First-principles data

Formula & Space group & Functional & Mean spins with what they induce (Ni) [μB] & Mean spins with what they induce (Co) [μB] \\
\hline
Ca2NiCoSi4O12 & C2 & r²SCAN+U & 2 & 3 \\